Computed values

- Ho3CuSiS7 [P63]: HSE06 maximum local spin moment 3.994 μB